When Ca8Ni (space group P-6m2) is calculated with r²SCAN, the cell volume per atom is 38.8 Å^3/atom.